Simulation summary

| compound | system | functional | remark | energy of the reversed state relative to the start, with the dopants left in place [meV per formula unit] | spontaneous polarization (half the charge switched along c) [μC/cm²] |
|---|---|---|---|---|---|
| polar o-HfO2 co-doped on the cation sublattice with Ca (3.12%) and Ta (6.25%) | σ = 0, one Hf29Ta2CaO64 SQS supercell, coherent polarization reversal with polar/spacer layer exchange | DFT-r2SCAN | not checked against measurements | -0.2 | 52.1 |
| polar orthorhombic (Pca21) HfO2 with Mg on 3.12% of the cation sites and Nb on 6.25% of the cation sites | stress-free, one quasi-random Hf29Nb2MgO64 cell, uniform polarization reversal with the polar and spacer layers swapping roles | DFT-r2SCAN | not checked against measurements | -2.0 | 51.9 |
| Pca2₁ Hf0.5Zr0.5O2 with 3.12% Sr on cation sites, compensated by vacancies on 1.56% of O sites | ε = +3% (biaxial), (111) film, Zr16Hf15SrO63 SQS supercell, uniform P reversal, spacer and polar layers trading places | DFT (LDA) | not checked against measurements | 8.8 | 43.9 |